Calculated properties

Sc3Hf3FeTe2 (space group Amm2) by r2SCAN -> Te 5s orbital occupancy per atom 1.6, centroid of the occupied Te 5s PDOS (E<sub>F</sub> = 0) -12.95 eV, Te 5p orbital occupancy per atom 4.4, centroid of the occupied Te 5p PDOS (E<sub>F</sub> = 0) -4.77 eV
C<sub>11</sub>H<sub>9</sub>Cl<sub>2</sub>N<sub>3</sub>O (space group #2) by r2SCAN+rVV10 -> C 2p orbital occupancy per atom 2.7, occupied C 2p band centre relative to the VBM -4.78 eV, H 1s orbital occupancy per atom 0.7, occupied H 1s band centre relative to the VBM -5.49 eV, O 2p orbital occupancy per atom 4.6, occupied O 2p band centre relative to the VBM -2.98 eV
Hg2CdF8 (space group P-1) by r2SCAN+rVV10 -> Hg 5d orbital occupancy per atom 9.5, occupied Hg 5d band centre relative to the VBM -5.06 eV, Cd 4d orbital occupancy per atom 9.9, occupied Cd 4d band centre relative to the VBM -5.38 eV, F 2p orbital occupancy per atom 5.6, occupied F 2p band centre relative to the VBM -2.54 eV
YSc<sub>3</sub>In<sub>4</sub> (space group #51) by r2SCAN -> Y 4d orbital occupancy per atom 2.3, centroid of the occupied Y 4d PDOS (E<sub>F</sub> = 0) -2.06 eV, Sc 3d orbital occupancy per atom 1.9, centroid of the occupied Sc 3d PDOS (E<sub>F</sub> = 0) -1.51 eV, In 5s orbital occupancy per atom 1.2, centroid of the occupied In 5s PDOS (E<sub>F</sub> = 0) -6.02 eV
C<sub>34</sub>H<sub>42</sub>Cl<sub>2</sub>N<sub>2</sub> (space group #2) by r2SCAN+rVV10 -> Cl 3p orbital occupancy per atom 5.1, occupied Cl 3p band centre relative to the VBM -3.50 eV
Nb<sub>2</sub>V<sub>3</sub>As<sub>2</sub> (space group #12) by r2SCAN -> As 4p orbital occupancy per atom 3.7, centroid of the occupied As 4p PDOS (E<sub>F</sub> = 0) -4.91 eV
AlPSe<sub>2</sub>S<sub>2</sub> (space group #1) by r2SCAN+rVV10 -> Al 3p orbital occupancy per atom 1.7, P 3p orbital occupancy per atom 2.9, Se 4p orbital occupancy per atom 4.4, occupied Se 4p band centre relative to the VBM -2.16 eV, S 3p orbital occupancy per atom 4.5, occupied S 3p band centre relative to the VBM -2.74 eV
C<sub>6</sub>H<sub>8</sub>N<sub>4</sub>O<sub>4</sub> (space group #9) by r2SCAN+rVV10 -> C 2p orbital occupancy per atom 2.5, occupied C 2p band centre relative to the VBM -5.36 eV, H 1s orbital occupancy per atom 0.6, occupied H 1s band centre relative to the VBM -6.78 eV, O 2p orbital occupancy per atom 4.5, occupied O 2p band centre relative to the VBM -2.99 eV
Y2IrAgGa4 (space group Amm2) by r2SCAN -> Ga 4s orbital occupancy per atom 1.1, centroid of the occupied Ga 4s PDOS (E<sub>F</sub> = 0) -6.78 eV, Ga 4p orbital occupancy per atom 2.3, centroid of the occupied Ga 4p PDOS (E<sub>F</sub> = 0) -3.03 eV
Ag<sub>2</sub>AuIn (space group #119) by r2SCAN -> Ag 4d orbital occupancy per atom 9.8, centroid of the occupied Ag 4d PDOS (E<sub>F</sub> = 0) -5.06 eV, Au 5d orbital occupancy per atom 9.7, centroid of the occupied Au 5d PDOS (E<sub>F</sub> = 0) -4.78 eV, In 5s orbital occupancy per atom 1.4, centroid of the occupied In 5s PDOS (E<sub>F</sub> = 0) -6.07 eV
Ca<sub>4</sub>PdAu<sub>3</sub> (space group #25) by r2SCAN -> Pd 4d orbital occupancy per atom 9.7, centroid of the occupied Pd 4d PDOS (E<sub>F</sub> = 0) -2.63 eV, Au 5d orbital occupancy per atom 9.8, centroid of the occupied Au 5d PDOS (E<sub>F</sub> = 0) -4.87 eV
Ac<sub>2</sub>NCl<sub>3</sub> (space group #72) by r2SCAN+rVV10 -> Cl 3p orbital occupancy per atom 5.3, occupied Cl 3p band centre relative to the VBM -3.25 eV